{"formula": "reaction AlCpCl2* → AlCl2* + (Cp)* on Al/Cu-terminated θ-CuAl2(101)", "xc": "harmonic transition-state theory on optB88-vdW//rev-vdW-DF2", "remark": "the same calculation in rev-vdW-DF2 missed its lab check on barriers", "log10 kf(200 °C) in s⁻¹": 6.4, "log10 kf(300 °C) in s⁻¹": 7.5, "log10 kf(400 °C) in s⁻¹": 8.3, "log10 of the backward rate constant in site⁻¹ s⁻¹ at 300 °C and unit coverages": 9.2, "log10 of the reactive sticking coefficient at 300 °C": 0.0}
{"formula": "reaction Ir(EtCp)* + H* → Ir* + EtCpH* on Ir(100)", "case": "EtCpH: 1-ethylcyclopentadiene", "xc": "harmonic transition-state theory on r2SCAN+rVV10//rev-vdW-DF2", "remark": "the same calculation in rev-vdW-DF2 missed its lab check on barriers; only an estimate, as no saddle converged", "base-10 logarithm of the per-site forward rate constant in s⁻¹ at 200 °C and unit coverages": -22.2, "base-10 logarithm of the per-site forward rate constant in s⁻¹ at 300 °C and unit coverages": -15.8, "base-10 logarithm of the per-site forward rate constant in s⁻¹ at 400 °C and unit coverages": -11.4, "log10 of the backward rate constant in site⁻¹ s⁻¹ at 300 °C and unit coverages": -6.7}
{"formula": "elementary step SiF2I* + * → SiF2* + I* on Mo5Si3(110) with Si termination", "xc": "harmonic transition-state theory on optB88-vdW//rev-vdW-DF2", "remark": "the same calculation in rev-vdW-DF2 missed its lab check on barriers", "log10 kf(200 °C) in s⁻¹": 10.1, "log10 kf(300 °C) in s⁻¹": 10.5, "log10 kf(400 °C) in s⁻¹": 10.8, "log10 of the backward rate constant in site⁻¹ s⁻¹ at 300 °C and unit coverages": 1.4}
{"formula": "reaction Ta(NH3)Cp(CO)2* → TaCp(CO)2* + NH3* on N-terminated ε-TaN(10-11)", "xc": "harmonic transition-state theory on RPBE//rev-vdW-DF2", "remark": "a bond is so stretched that an adsorbate may be little more than its pieces; a pose with a barely broken bond is lower; further bonds break past the saddle", "log10 kf(200 °C) in s⁻¹": 8.8, "log10 kf(300 °C) in s⁻¹": 9.6, "log10 kf(400 °C) in s⁻¹": 10.2}
{"formula": "the reaction CH2C(O)CHC(O)O* → CHC(O)CHC(O)O* + H* on Pt(111)", "xc": "harmonic transition-state theory on rev-vdW-DF2", "remark": "this method missed its lab check on barriers", "log10 kf(200 °C) in s⁻¹": 3.9, "log10 kf(300 °C) in s⁻¹": 5.5, "log10 kf(400 °C) in s⁻¹": 6.6, "log10 of the backward rate constant in site⁻¹ s⁻¹ at 300 °C and unit coverages": 6.8}
{"formula": "H-elimination step Mo((CH3)3CN)2(N(CH3)2)2* → Mo(CH3C(CH2)(CH3)N)((CH3)3CN)(N(CH3)2)2* + H* on an Mo(110) surface carrying 14.3 Al atoms nm⁻²", "case": "1.75 nm² cell", "xc": "harmonic transition-state theory on rev-vdW-DF2", "remark": "this method missed its lab check on clean surfaces' barriers; may be too fast, as any rise to the separated fragments isn't counted", "log10 kf(200 °C) in s⁻¹": 1.4, "log10 kf(300 °C) in s⁻¹": 3.3, "log10 kf(400 °C) in s⁻¹": 4.6, "log10 of the reactive sticking coefficient at 300 °C": -3.1}
{"formula": "CNH2* → CNH* + H* on Co/Si-terminated CoSi2(110)", "xc": "harmonic transition-state theory on optB88-vdW//rev-vdW-DF2", "remark": "the same calculation in rev-vdW-DF2 missed its lab check on barriers", "log10 kf(200 °C) in s⁻¹": 3.1, "log10 kf(300 °C) in s⁻¹": 4.8, "log10 kf(400 °C) in s⁻¹": 6.0, "log10 of the backward rate constant in site⁻¹ s⁻¹ at 300 °C and unit coverages": 3.6}
{"formula": "reaction CH2C* → CH2* + C* on Al-terminated D023-ZrAl3(110)", "xc": "harmonic transition-state theory on rev-vdW-DF2", "remark": "this method missed its lab check on barriers", "log10 kf(200 °C) in s⁻¹": -3.5, "log10 kf(300 °C) in s⁻¹": -0.6, "log10 kf(400 °C) in s⁻¹": 1.5, "log10 of the backward rate constant in site⁻¹ s⁻¹ at 300 °C and unit coverages": 0.0}
{"formula": "HCOOH* → COOH* + H* on Ru(10-15) already carrying 8.9 × 10¹⁴ CO/cm²", "case": "1.35 nm² cell", "xc": "harmonic transition-state theory on r2SCAN+rVV10//rev-vdW-DF2", "remark": "the same calculation in rev-vdW-DF2 missed its lab check on clean surfaces' barriers; the layer rearranges into a higher form than its reference, and a lower one may exist; the barrier may be too high, as the path starts above the reactants' lowest state; the search may have missed a lower arrangement of the layer", "log10 kf(200 °C) in s⁻¹": 8.8, "log10 kf(300 °C) in s⁻¹": 9.5, "log10 kf(400 °C) in s⁻¹": 10.0, "log10 of the backward rate constant in site⁻¹ s⁻¹ at 300 °C and unit coverages": 8.0}
{"formula": "the reaction SiCl4* → SiCl3* + Cl* on Si-terminated C54-TiSi2(111) precovered with 5.9 I per nm²", "case": "1.36 nm² cell", "xc": "harmonic transition-state theory on RPBE//rev-vdW-DF2", "remark": "the layer has a lower arrangement that the search missed; the barrier may be too high, as the path starts above the reactants' lowest state; the layer rearranges into a higher form than its reference, and a lower one may exist; DFT didn't follow the whole path; may be too fast, as any rise to the separated fragments isn't counted; the reactant is unbound in this method, so this means little", "log10 kf(200 °C) in s⁻¹": -15.4, "log10 kf(300 °C) in s⁻¹": -10.6, "log10 kf(400 °C) in s⁻¹": -7.2}
{"formula": "the reaction Al(CH3)3* → Al(CH3)2* + CH3* on Al-terminated RuAl(100) precovered with 14.9 F per nm²", "case": "1.07 nm² cell", "xc": "harmonic transition-state theory on rev-vdW-DF2", "remark": "this method missed its lab check on clean surfaces' barriers; the surface itself rearranges", "log10 kf(200 °C) in s⁻¹": 5.3, "log10 kf(300 °C) in s⁻¹": 6.3, "log10 kf(400 °C) in s⁻¹": 7.0, "log10 of the backward rate constant in site⁻¹ s⁻¹ at 300 °C and unit coverages": 3.0}
{"formula": "reaction Al(dmap)I2* → AlI2* + dmap* on Al/Cu-terminated η2-CuAl(001) (axes b < c < a)", "case": "dmap: 1-dimethylamino-2-propoxide", "xc": "harmonic transition-state theory on r2SCAN+rVV10//rev-vdW-DF2", "remark": "the same calculation in rev-vdW-DF2 missed its lab check on barriers", "log10 kf(200 °C) in s⁻¹": 3.1, "log10 kf(300 °C) in s⁻¹": 4.9, "log10 kf(400 °C) in s⁻¹": 6.2, "log10 of the backward rate constant in site⁻¹ s⁻¹ at 300 °C and unit coverages": 9.0, "log10 of the reactive sticking coefficient at 300 °C": 0.0}
{"formula": "dissociation step Mo(NH3)Br(ad) → MoBr(ad) + NH3(ad) on β-Mo2N(001) with mixed Mo/N termination", "xc": "harmonic transition-state theory on RPBE//rev-vdW-DF2", "log10 kf(200 °C) in s⁻¹": 7.5, "log10 kf(300 °C) in s⁻¹": 8.4, "log10 kf(400 °C) in s⁻¹": 9.0}
{"formula": "Ti(CH3)Cl* → Ti(CH3)* + Cl* on Si/Ti-terminated Ti5Si3(0001)", "xc": "harmonic transition-state theory on r2SCAN+rVV10//rev-vdW-DF2", "remark": "the same calculation in rev-vdW-DF2 missed its lab check on barriers; run without spin, with rev-vdW-DF2's change with spin added; the program warned about an electronic state", "log10 kf(200 °C) in s⁻¹": 7.6, "log10 kf(300 °C) in s⁻¹": 8.5, "log10 kf(400 °C) in s⁻¹": 9.1, "log10 of the backward rate constant in site⁻¹ s⁻¹ at 300 °C and unit coverages": 5.2}
{"formula": "surface step MoF5* + SiI3* → MoF4* + SiFI3* at MoSi2(110) in its tetragonal phase with mixed Mo/Si termination", "xc": "harmonic transition-state theory on r2SCAN+rVV10//rev-vdW-DF2", "remark": "the same calculation in rev-vdW-DF2 missed its lab check on barriers; only an estimate, as no saddle converged; further bonds break past the saddle", "base-10 logarithm of the per-site forward rate constant in s⁻¹ at 200 °C and unit coverages": 5.0, "base-10 logarithm of the per-site forward rate constant in s⁻¹ at 300 °C and unit coverages": 6.5, "base-10 logarithm of the per-site forward rate constant in s⁻¹ at 400 °C and unit coverages": 7.5, "log10 of the backward rate constant in site⁻¹ s⁻¹ at 300 °C and unit coverages": -1.8}
{"formula": "reaction NiCp(NO)* → Ni(NO)* + (Cp)* on Al/Ni-terminated NiAl(110) precovered with 3.0 (Cp) per nm²", "case": "1.64 nm² cell", "xc": "harmonic transition-state theory on optB88-vdW//rev-vdW-DF2", "remark": "the same calculation in rev-vdW-DF2 missed its lab check on clean surfaces' barriers; a lower path may have been missed; only an estimate, as no saddle converged; may be too fast, as any rise to the separated fragments isn't counted", "log10 kf(200 °C) in s⁻¹": -7.6, "log10 kf(300 °C) in s⁻¹": -3.6, "log10 kf(400 °C) in s⁻¹": -0.9, "log10 of the reactive sticking coefficient at 300 °C, neglecting site blocking by the layer": -5.0}